Simulation summary

(101) surface of α-cristobalite SiO₂ with a single-silanol density of 4.9 nm⁻², etch step (*CH2)SiF(CH3)2 + H2O(g) → *CH3 + SiF(CH3)2(OH)(g) (H2O breaking the last Si-C back bond), 1.63 nm² cell | transition-state theory on HSE06-D3(BJ)//r²SCAN+rVV10 (remark: r2SCAN+rVV10 missed its lab check on barriers) | log10 of the rate of crossing the barrier in s⁻¹ (from the gas at 1 Torr, per free site, 25 °C) -25.6 | log10 of the rate of crossing the barrier in s⁻¹ (from the gas at 1 Torr, per free site, 250 °C) -13.6 | log10 of the rate of crossing the barrier in s⁻¹ (from the gas at 1 Torr, per free site, 600 °C) -7.1 | log10 of the rate constant of crossing the barrier in s⁻¹ (from the adsorbed state, 25 °C) -24.3 | log10 of the rate constant of crossing the barrier in s⁻¹ (from the adsorbed state, 250 °C) -8.3 | log10 of the rate constant of crossing the barrier in s⁻¹ (from the adsorbed state, 600 °C) 0.2